Calculated properties

| Compound | Symmetry | System | Method | Remark | Result |
|---|---|---|---|---|---|
| vacant O site near the boundary between non-crystalline La2O3 and non-crystalline SiO2 | - | a-SiO2 side, 6.0 Å from interface 1, site with 2 Si nearest neighbors | HSE06 | one site in one model; one charge is only metastable; this method missed its lab check | thermodynamic charge-state transition energy (+1/0) measured from the valence band top of amorphous La2O3 -0.07 eV; separation between the amorphous La2O3 conduction-band edge and the +1/0 trap level, EC − Et 4.79 eV; thermodynamic charge-state transition energy (+1/0) measured from the valence band top of amorphous SiO2 1.93 eV; separation between the amorphous SiO2 conduction-band edge and the +1/0 trap level, EC − Et 5.54 eV; thermodynamic charge-state transition energy (0/-1) measured from the valence band top of amorphous La2O3 6.29 eV; separation between the amorphous La2O3 conduction-band edge and the 0/-1 trap level, EC − Et -1.56 eV |
| the reaction Si2H6* → SiH3SiH2* + H* on Si-terminated PtSi(011) (axes b < a < c) precovered with 5.1 F per nm² | - | 1.58 nm² cell | optB88-vdW//rev-vdW-DF2 | not checked against measurements; it may split as it lands | reaction energy relative to isolated adsorbed species, without coadsorbate interactions 0.12 eV |
| monoclinic (P21/c) Hf0.5Zr0.5O2 with Sn on 6.25% of the cation sites | - | clamped to the polar phase's (111) plane at +2% biaxial strain, in its own lowest orientation, one quasi-random Hf15Zr15Sn2O64 cell | PBEsol | not checked against measurements | shortest cell edge in the pseudocubic setting 4.947 Å; length of the middle pseudocubic axis 5.113 Å; longest pseudocubic lattice parameter 5.313 Å |
| gaseous Hf(OMe)3(OSiMe3) | - | name: trimethoxo(trimethylsiloxo)hafnium | binary-encounter-Bethe (BEB) theory on G0W0 levels//ωB97X-D3(BJ) | not checked against measurements | electron-impact total ionization cross section (TICS) at 12 eV 1.12 Å²; electron-impact total ionization cross section (TICS) at 15 eV 4.25 Å²; electron-impact total ionization cross section (TICS) at 20 eV 11.8 Å²; electron-impact total ionization cross section (TICS) at 30 eV 22.6 Å²; electron-impact total ionization cross section (TICS) at 50 eV 31.6 Å²; electron-impact total ionization cross section (TICS) at 70 eV 33.8 Å² |
| fivefold site on the (100) surface of ScF3 | - | reaction Sc* + 3 F* + 2 Zn(C2H5)2(g) → Sc vacancy + ScF(C2H5)2(g) + 2 ZnF(C2H5)(g) at a top Sc atom (originally bonded to 5 F), A = 1.62 nm² per surface cell | ωB97M-V//r2SCAN+rVV10 | r2SCAN+rVV10 missed its lab check on which materials etch; includes a rearrangement of the surface; the vacancy's form may be peculiar to r2SCAN+rVV10 | net reaction energy per atom removed 8.17 eV |
| non-crystalline In–Ga–Zn oxide with [In]:[Ga]:[Zn] = 2:3:1 | - | Zn atom (bonded to 3 O; to 4 O without the defect; 1.77 Å from the defect) at an O vacancy (charge 0; the missing O was bonded to 2 Ga and 1 Zn; nearest metals Ga at 1.5 Å, Zn at 1.8 Å, In at 2.5 Å, Ga at 3.0 Å and Zn at 3.2 Å) | HSE06 on r2SCAN geometries | such values missed their lab check; a learned potential made the glass; the sign means little, as η is near 1 | C_Q(⁶⁷Zn) -16.9 MHz |
| SiH3N(CH3)2* → N(CH3)2* + SiH3* on Si-terminated CoSi2(111) with 6.3 CH2CHCH2 nm⁻² preadsorbed | - | lateral cell area: 1.12 nm² | RPBE//rev-vdW-DF2 | the surface itself rearranges; the barrier may be too high, as the path starts above the reactants' lowest state; the layer rearranges into a higher form than its reference, and a lower one may exist; the search may have missed a lower arrangement of the layer; the barrier may be too low, as DFT didn't follow the whole path; a lower path may have been missed; the reactant is unbound in this method, so this means little | activation barrier relative to the adsorbed reactant 8.69 eV |
| polar orthorhombic hafnium dioxide | Pca21 | (Sc_Hf–Si_Hf) defect complex, q = 0, S = 1/2, approximately C1 symmetry | PBEsol on HSE06 geometries | a lower, rearranged state exists; the electron may be partly the host's own | summed spin population Σρ(Hf) -0.01 electrons; summed spin population Σρ(O) 1.02 electrons; summed spin population Σρ(Sc) 0.00 electrons; summed spin population Σρ(Si) -0.01 electrons |
| Ge | Fd-3m | ordered alloy with Mg on 1 of 16 Ge sites, neutral Ge15Mg cell of symmetry F-43m | r2SCAN | good to about 1 Å³ | solute-induced change in volume ΔV per atom of magnesium, referenced to the pure matrix 10.3 Å3 |
| ordered Hf0.5Zr0.5O2 | Pc | (C_O–Ti_Hf) defect complex, ordered alloy, ground-state structure in each charge state | r2SCAN | not checked against measurements | lowest of the three principal elastic dipole components, charge -2, Fermi level pinned to the VBM (positive = lattice dilation) 0.0 eV; elastic dipole P_mid (intermediate eigenvalue, positive for outward expansion of the crystal), charge -2, EF = VBM 7.5 eV; maximum eigenvalue of the elastic dipole tensor Pij for q = -2 and EF = E_VBM (positive = expansive) 10.3 eV |
| the reaction SiH(CH3)3* → Si(CH3)3* + H* on Ru(0001) precovered with 11.8 F per nm² | - | 1.02 nm² cell | RPBE//rev-vdW-DF2 | the barrier may be too high, as the path starts above the reactants' lowest state; any barrier to entering the layer is left out | ETS − E(gas-phase reactant) 1.95 eV |
| bare (0001)-oriented slab of hexagonal La2O3 | - | N atom (bonded to 2 C and Hf) of intact adsorbed Hf(NMe2)4, surface coverage 0.83 nm⁻² | HSE06 ΔSCF on r2SCAN+rVV10 geometries | not checked against measurements; a little less sure, as it converged slowly | N 1s core-level shift with respect to N bound to 2 C and Hf in gas-phase Hf(NMe2)4 -1.18 eV |
| otherwise H-covered 4H-SiC(11-20) | - | reaction H(g) + CH3* → CH4(g) (abstraction by a radical) at a surface Si atom, a neighbouring C bears H, 1.07 nm² cell | transition-state theory on HSE06-D3(BJ)//r2SCAN+rVV10 | r2SCAN+rVV10 missed its lab check on barriers | log10(rate/s⁻¹) per free site from the gas at 1 Torr, 1100 °C 1.9; log10(rate/s⁻¹) per free site from the gas at 1 Torr, 1350 °C 2.4; log10(rate/s⁻¹) per free site from the gas at 1 Torr, 1600 °C 2.8 |
| rutile (titania) | - | (Ga_Ti–V_O) defect complex, charge 0, spin 1/2, about C1 symmetry, nucleus: Ti with 6 O at 2.00 to 2.02 Å, with the most spin | DD-PBE0 on HSE06 geometries | not checked against measurements; the defect's images may have set the spin's place | ⁴⁷Ti quadrupolar coupling constant 27.2 MHz |
| cubic Cu2O (dicopper oxide) | Pn-3m | N_O, net spin moment: 1 μB for charge 0, 0 μB for charge -1 | DD-r2SCAN | from an extrapolated curve; such barriers missed their lab check, and real ones can be far lower | classical hole capture barrier at charge -1 from the configuration coordinate diagram 1.63 eV |
| hydroxyl-covered (0001) face of alpha-Al2O3 with 15.3 bridged OH groups/nm² | - | band of the Al-O stretch of OH bonded to two Al and Ru (2 modes per cell) at the reacting site after the step O-H* + Ru(EtCp)2 → O-Ru(EtCp)* + EtCpH, A_cell = 1.4 nm² | r2SCAN+rVV10 | such values missed their lab check in r2SCAN+rVV10; the product may have lower forms; less sure, as it couples to atoms that were held | intensity-weighted average harmonic wavenumber 649 cm⁻¹; harmonic wavenumber after deuteration (H → D) 631 cm⁻¹ |
| SiCl4* dissociation to SiCl3* + Cl* on the (10-12) face of Si-terminated TaSi2 carrying 6.5 CH3 per nm² | - | lateral cell area: 1.53 nm² | harmonic transition-state theory on r2SCAN+rVV10//rev-vdW-DF2 | the same calculation in rev-vdW-DF2 missed its lab check on clean surfaces' barriers; the surface itself rearranges; the barrier may be too low, as DFT didn't follow the whole path; may be too fast, as any rise to the separated fragments isn't counted | log10 of the forward rate constant in s⁻¹ at 200 °C 3.4; log10 of the forward rate constant in s⁻¹ at 300 °C 5.2; log10 of the forward rate constant in s⁻¹ at 400 °C 6.4; decadic logarithm of the reactive sticking coefficient at 300 °C in the absence of blocking by the layer -7.6 |
| GaN (gallium(III) nitride) | - | (Sn_Ga–F_i) defect complex, charge +1, spin 1/2, about C1 symmetry, nucleus: N with 4 Ga at 1.93 to 1.96 Å, 2.74 Å from the atom with the most spin | HSE06 | - | principal component of A(¹⁴N) with the smallest absolute value 9.55 MHz; principal component of A(¹⁴N) with the second-largest magnitude 9.68 MHz; ¹⁴N hyperfine A-tensor eigenvalue with the largest absolute value 22.5 MHz; part of the ¹⁴N hyperfine constant a_iso due to core-electron spin polarization -4.14 MHz |
| the aqueous oxidation of the Si-Si bond of SiH-Si at a corner of a ten-atom cage cut from silicon and capped with H, as on a (111) face (a cluster model of silicon) by peracetic acid with HF | - | 3 further explicit waters, etchant at 1 mol/L, its parts already together, multistep oxidation | ωB97M-V/C-PCM//B3LYP-D4 | this method missed its lab check; the change with temperature is unreliable | decadic logarithm of the Eyring–Polanyi rate per bond in s⁻¹ at 80 °C with the pre-formed etchant complex at 1 mol dm⁻³ -8.7 |
| a shorted capacitor of wurtzite Al0.67Sc0.33N (0001) between VN(001) electrodes | - | 8 cation planes thick, ordered alloy with zigzag chains of the rarer cation, rock-salt VN strained to fit the film, abrupt single-domain model, planes counted from the interface that the polarization points away from | r2SCAN+rVV10 | not checked against measurements | DOS at the Fermi level in cation layer 1 0.020 per eV per cation; DOS at the Fermi level in cation layer 2 0.0014 per eV per cation; DOS at the Fermi level in cation layer 3 0.00017 per eV per cation; DOS at the Fermi level in cation layer 4 3.9e-05 per eV per cation; DOS at the Fermi level in cation layer 5 0.00012 per eV per cation; DOS at the Fermi level in cation layer 6 0.00042 per eV per cation |
| H atom transfer from adsorbed CH3C(CH2)CH3 to the Si-terminated Mo5Si3(110) surface, leaving CH3C(CH)CH3* | - | - | rev-vdW-DF2 | not checked against measurements | reaction energy relative to isolated adsorbed species, without coadsorbate interactions 0.17 eV |
| hafnon (hafnium orthosilicate) | - | (P_Si–P_Si) defect complex, most stable configuration of each charge state | HSE06 | the pair may not be bound; not checked against measurements | lowest of the three principal elastic dipole components, charge +2, Fermi level pinned to the VBM (positive = lattice dilation) -10.2 eV; elastic dipole P_mid (intermediate eigenvalue, positive for outward expansion of the crystal), charge +2, EF = VBM -2.4 eV; maximum eigenvalue of the elastic dipole tensor Pij for q = +2 and EF = E_VBM (positive = expansive) -2.2 eV |
| β-Ga2O3 | C2/m | C on O's site next to a vacancy of O, on the O site with 4 Ga neighbours at a mean 2.01 Å and the O site with 3 Ga neighbours at a mean 1.87 Å, net spin 1 μB at charge -1 and 0 μB at charge -2, in a metastable form at charge -1 | HSE06 | one charge is never the lowest (negative U); such energies were too low in their lab check | E_opt (vertical), electron photoionization to the conduction band from charge -2 2.18 eV |
| melt-quenched amorphous InGaZnO4 (quench rate 3 K/ps) | - | Zn atom (bonded to 5 O; 2.54 Å from the defect) at interstitial H (charge +1; as a hydroxyl; nearest metals Ga at 2.2 Å, Zn at 2.4 Å, Zn at 2.4 Å, Zn at 2.5 Å and In at 2.7 Å) | LAK on r2SCAN geometries | such values missed their lab check; a learned potential made the glass | C_Q(⁶⁷Zn) -11.1 MHz |
| Si (elemental silicon) | - | (Zn_Si–Ni_i) defect complex, charge -1, spin 1/2, about Cs symmetry, nucleus: Si with 4 Si at 2.36 Å, 5.88 Å from the atom with the most spin, mean of 2 alike | HSE06 | the isotropic part lacks core polarization | ²⁹Si principal hyperfine coupling constant (smallest in magnitude) -14.7 MHz; median-magnitude eigenvalue of A(²⁹Si) -15.3 MHz; ²⁹Si A-tensor eigenvalue of greatest magnitude -21.4 MHz |
| bare monoclinic ZrO2(-111) slab | - | etch step Br2(g) → Br (on 1 O) + Br (on 1 Zr) (Br2 breaking its Br-Br bond), 1.33 nm² slab model | r2SCAN+rVV10 | charges from the smooth valence density | summed Bader partial charge of the atoms supplied by the gas (transition state) -0.38 e; summed Bader partial charge of the atoms supplied by the gas (after reaction, before product desorption) -0.38 e |
| Pd cluster with 3 atoms on Pt(111) | - | most stable structure located, not reacted with the substrate | RPBE | the same calculation in r2SCAN+rVV10 missed its lab check | energy per atom to break the cluster up completely into isolated adatoms on the surface 0.09 eV; adatom detachment energy (one atom, final state an isolated adatom) 0.19 eV; E_bind per atom, free-atom reference (positive = stable) 2.77 eV |
| cubic Y2O3 | Ia-3 | Si on Y's site next to Si on Y's site, charge +1, spin 1/2, on the Y site with 6 O at a mean 2.28 Å and the Y site with 6 O at a mean 2.28 Å, about C1 symmetry, nucleus: Y with 6 O at 2.17 to 2.56 Å, with the most spin | r2SCAN on HSE06 geometries | hardly checked against measurements for such a metal; this charge is never the stable one; the orbital term is left out, and may be large; the isotropic part lacks core polarization | isotropic hyperfine constant a of yttrium-89 -107 MHz; anisotropic ⁸⁹Y hyperfine parameter b (A∥ = a + 2b) -3.14 MHz |
| amorphous In-Ga-Zn oxide (In:Ga:Zn = 2:1:2) | - | Zn atom (bonded to 4 O; 3.90 Å from the defect) at an O vacancy (charge 0; the missing O was bonded to 2 In and 1 Zn; nearest metals In at 1.9 Å, Zn at 2.3 Å, Zn at 2.6 Å, In at 2.7 Å and Zn at 3.2 Å) | r2SCAN | such values missed their lab check; a learned potential made the glass; it may ionize in a larger cell | C_Q(⁶⁷Zn) 27.5 MHz; asymmetry parameter of the nuclear quadrupole interaction 0.66 |
| amorphous gallium-zinc oxide (1:2 Ga:Zn) | - | O atom (bonded to 1 Ga and 3 Zn; 2.89 Å from the defect) at interstitial H (charge +1; as a hydroxyl; nearest metals Ga at 2.5 Å, Zn at 2.6 Å, Zn at 2.7 Å, Ga at 2.8 Å and Zn at 3.0 Å) | r2SCAN | such values missed their lab check; a learned potential made the glass; includes a lasting rearrangement of the glass | ¹⁷O quadrupole coupling C_Q (eQV_zz/h) 1.31 MHz; asymmetry parameter of the nuclear quadrupole interaction 0.85 |
| alpha-quartz silicon dioxide | P3221 | (B_Si–S_O) defect complex, charge +2, spin 1/2, about C1 symmetry, nucleus: O with 1 B at 1.33 Å and 1 Si at 1.65 Å, 2.96 Å from the atom with the most spin | HSE06 | - | oxygen-17 hyperfine interaction tensor eigenvalue closest to zero -5.05 MHz; ¹⁷O principal hyperfine coupling constant (middle by magnitude) -5.18 MHz; ¹⁷O principal hyperfine coupling constant (largest in magnitude) -13.8 MHz; core-polarization contribution to the ¹⁷O isotropic hyperfine coupling constant 2.05 MHz |
| cubic C (carbon) | Fd-3m | (S_C–V_C) defect complex, in the lowest-energy configuration along its migration path | HSE06 | the same calculation in r2SCAN missed its lab check | algebraically smallest eigenvalue of Pij, the elastic dipole tensor, in the 0 charge state (positive if the crystal expands) -29.8 eV; P2 (q = 0), elastic dipole tensor eigenvalue with P1 ≤ P2 ≤ P3 (positive for expansion) 19.1 eV; elastic dipole tensor, max. principal value (q = 0, > 0 for expansion) 19.1 eV |